First-principles data

* CoW intermetallic (Pm3̄m): SCAN (remark: not the ground state; doubtful) average Fermi velocity 5.067 10⁵ m/s
* Sc2RuPd (P4/mmm): DFT-PBEsol average Fermi velocity 4.955 10⁵ m/s, polycrystalline shear modulus in the Voigt-Reuss-Hill approximation 62.61 GPa, Hill Young's modulus EH 163.7 GPa, second-order elastic constant C11 245.5 GPa, second-order elastic constant C12 92.45 GPa, second-order elastic constant C13 92.44 GPa
* HfNbC2 (R-3m), +1% biaxial strain in the (11-20) plane: DFT-PBEsol average Fermi velocity 6.295 10⁵ m/s, ħω_p (directional average) 5.712 eV, directionally averaged resistivity–mean free path product 10.38 10⁻¹⁶ Ω m², total energy per atom referenced to zero strain 4.333 meV atom⁻¹, mean in-plane stress (negative in compression) 5.947 GPa
* HgYAuGa (F-43m), on the lattice of MgYAuGa: M11-L (remark: doubtful) average Fermi velocity 6.454 10⁵ m/s
* BaAgC₂ (barium silver carbide) (P4/mmm): DFT-PBEsol (remark: doubtful) average Fermi velocity 2.373 10⁵ m/s
* Ta₂WTi intermetallic (Fm3̄m), in the unit cell of Ta₂WRu: LDA (VWN) (remark: doubtful) average Fermi velocity 4.910 10⁵ m/s
* Ba₃Sr intermetallic (P4/mmm): WC average Fermi velocity 3.797 10⁵ m/s
* AgSn2 (Fm-3m), -1.6% biaxial strain in the (111) plane: DFT-HSE06 (remark: doubtful) average Fermi velocity 11.62 10⁵ m/s, total energy per atom referenced to zero strain -3.577 meV atom⁻¹
* Mn2AlGe (I4mm), -1% uniaxial strain along [110]: HSEsol average Fermi velocity 3.609 10⁵ m/s, total energy per atom referenced to zero strain 1.274 meV atom⁻¹, uniaxial tensile stress (negative in compression) -3.132 GPa
* WMoRh₂ intermetallic (Pmm2): HSEsol (remark: doubtful) average Fermi velocity 6.099 10⁵ m/s
* Sn2AsTe (R-3m): SCAN+rVV10 (remark: doubtful) average Fermi velocity 7.445 10⁵ m/s
* LaTi₂Zn intermetallic (P4/mmm): DFT-PBEsol average Fermi velocity 2.754 10⁵ m/s, polycrystalline shear modulus in the Voigt-Reuss-Hill approximation 28.83 GPa, Hill Young's modulus EH 76.13 GPa, second-order elastic constant C11 105.1 GPa, second-order elastic constant C12 38.13 GPa, second-order elastic constant C13 62.80 GPa
* fcc zinc: DFT-PBEsol (remark: doubtful) average Fermi velocity 13.90 10⁵ m/s, total energy relative to the hexagonal close-packed (A3) phase 36.93 meV atom⁻¹
* Cu₂In intermetallic (R3m), in the unit cell of Ag₂In: BEEF-vdW (remark: doubtful) average Fermi velocity 9.227 10⁵ m/s
* Rh₂CuV intermetallic (Fm3̄m), in the unit cell of Rh₂CuPb: r2SCAN+SOC average Fermi velocity 2.412 10⁵ m/s
* LaYCu₂ intermetallic (Fm3̄m): DFT-PBEsol (remark: doubtful) average Fermi velocity 3.466 10⁵ m/s
* ZrPdAuSn (F-43m), on the lattice of ZrPdCuSn: AM05 (remark: doubtful) average Fermi velocity 6.557 10⁵ m/s
* La₂ScCu intermetallic (P4mm): DFT-PBEsol average Fermi velocity 2.745 10⁵ m/s, ħω_p (directional average) 4.027 eV, unscreened plasma energy in the basal plane 4.319 eV, Drude plasma energy ħω_p along the c axis 3.368 eV, directionally averaged resistivity–mean free path product 10.79 10⁻¹⁶ Ω m², ab-plane ρ × λ 9.613 10⁻¹⁶ Ω m²
* Ni2AuIn (P4/mmm): WC (remark: doubtful) average Fermi velocity 3.848 10⁵ m/s
* CaLuGaSi (calcium lutetium gallium silicide) (Amm2): optB86b-vdW (remark: doubtful) average Fermi velocity 3.076 10⁵ m/s
* Ca2AuB (R3m), on the lattice of Ca2IrB: rSCAN (remark: doubtful) average Fermi velocity 4.222 10⁵ m/s
* Pd₃Au intermetallic (Cmmm): DFT-PBEsol (remark: doubtful) average Fermi velocity 2.760 10⁵ m/s
* Hg₂Zn intermetallic (P3̄m1): optB86b-vdW (remark: doubtful) average Fermi velocity 11.94 10⁵ m/s
* HfIrRh2 (P4/mmm): rev-vdW-DF2 average Fermi velocity 4.483 10⁵ m/s
* TiTaNbRh intermetallic (F4̄3m): DFT (LDA) (remark: doubtful) average Fermi velocity 3.239 10⁵ m/s
* LaZrPd₂ intermetallic (P4/mmm): r2SCAN+SOC (remark: doubtful) average Fermi velocity 3.890 10⁵ m/s
* Mn3Al (Fm-3m): DFT-r2SCAN (remark: not the ground state) average Fermi velocity 3.783 10⁵ m/s
* Hg₃Cu intermetallic (I4/mmm): DFT-r2SCAN (remark: doubtful) average Fermi velocity 10.78 10⁵ m/s
* IrPt intermetallic (Pmma), in the unit cell of CoPt: DFT-r2SCAN (remark: doubtful) average Fermi velocity 3.398 10⁵ m/s
* Ir₂ZnSi (iridium zinc silicide) (P4/mmm): DFT-HSE06 (remark: doubtful) average Fermi velocity 6.831 10⁵ m/s
* Pd₃Rh intermetallic (Pm3̄m): DFT-r2SCAN (remark: doubtful) average Fermi velocity 2.687 10⁵ m/s
* L10 VPt: DFT-HSE06 average Fermi velocity 8.873 10⁵ m/s